* H4NI phase III, nanosheet, 1 ML: HSE06+D3 m_e* 0.52 m0